DFT results

DD-PBE0 on HSE06 geometries gives a Sb-for-N substitution in β-Si3N4 (charge -1, spin 1/2, on the N site with 3 Si at a mean 1.74 Å, about Cs symmetry, nucleus: N with 3 Si at 1.71 to 1.73 Å, 4.51 Å from the atom with the most spin, mean of 2 alike) (remark: this charge is never the stable one) an isotropic ¹⁴N hyperfine coupling a of 4.87 MHz, an axial ¹⁴N hyperfine coupling b (A∥ = a + 2b) of 0.32 MHz, a quadrupole coupling eQVzz/h of ¹⁴N of -2.09 MHz and a net spin on the atom (in its Voronoi cell) of 0.007 electrons.

HSE06 predicts that a Mg-for-Al substitution in wurtzite AlN (charge 0, spin 1/2, about C3v symmetry, nucleus: N with 4 Al at 1.89 to 1.90 Å, 2.9 Å from the atom with the most spin, mean of 3 alike) has an isotropic ¹⁴N hyperfine coupling a of 2.63 MHz, an axial ¹⁴N hyperfine coupling b (A∥ = a + 2b) of 3.08 MHz, a quadrupole coupling eQVzz/h of ¹⁴N of 0.36 MHz, a field-gradient asymmetry η of 0.15, a net spin on the atom (in its Voronoi cell) of 0.054 electrons and a net s spin on the atom (in its PAW sphere) of 0.002 electrons.

DD-PBE0 on HSE06 geometries gives Cu on Si's site in Si2N2O in Cmc21 (charge +1, spin 2, about C1 symmetry, nucleus: N with 2 Si at 1.76 Å and 1 Cu at 1.85 Å, 1.85 Å from the atom with the most spin) an isotropic ¹⁴N hyperfine coupling a of 13.7 MHz, an axial ¹⁴N hyperfine coupling b (A∥ = a + 2b) of 8.23 MHz, a quadrupole coupling eQVzz/h of ¹⁴N of 4.10 MHz and a net spin on the atom (in its Voronoi cell) of 0.861 electrons.

r2SCAN on HSE06 geometries gives the Ge–vacancy complex (Ge(Ga)–V(Ga)) in wurtzite GaN (charge +1, spin 3/2, about C1 symmetry, nucleus: N with 3 Ga at 1.92 to 1.94 Å, 3.6 Å from the atom with the most spin, mean of 2 alike) (remark: the ground state is unsure; in a test radical the isotropic part was over 25% off the all-electron value) an isotropic ¹⁴N hyperfine coupling a of 20.0 MHz and an axial ¹⁴N hyperfine coupling b (A∥ = a + 2b) of 12.4 MHz.